ZrRuFeGe (F-43m) was studied in DFT-PBEsol, where its ΔE<sub>f</sub> equals -0.49 eV atom⁻¹. Within LAK, TaNi<sub>4</sub>Al<sub>5</sub> (P4/mmm) (remark: doubtful: it includes the strain energy of another functional's geometry) is found to have a ΔE<sub>f</sub> of -0.56 eV atom⁻¹. Within DFT-PBEsol, Au<sub>2</sub>Ni<sub>3</sub>B<sub>2</sub> (C2/m) is found to have a ΔE<sub>f</sub> of -0.06 eV atom⁻¹. Bi<sub>2</sub>In<sub>2</sub>Sb<sub>2</sub>Se<sub>9</sub> (C2/m) was studied in rev-vdW-DF2, where its ΔE<sub>f</sub> equals -0.38 eV atom⁻¹. Within DFT-r2SCAN, In<sub>2</sub>ScAl<sub>5</sub>N<sub>8</sub> (Cm) is found to have a ΔE<sub>f</sub> of -1.20 eV atom⁻¹. Ti<sub>3</sub>Ag (Pm-3m) was studied in BLYP, where its ΔE<sub>f</sub> equals 0.09 eV atom⁻¹. Within r²SCAN+rVV10, Mg<sub>6</sub>S<sub>4</sub>SeTe (Cm) (remark: doubtful: it includes the strain energy of another functional's geometry) is found to have a ΔE<sub>f</sub> of -1.51 eV atom⁻¹. Ta<sub>3</sub>Pt<sub>3</sub>Cu<sub>4</sub> (P3m1) was studied in MACE-MPA-0 (machine-learned potential), where its ΔE<sub>f</sub> equals -0.01 eV atom⁻¹.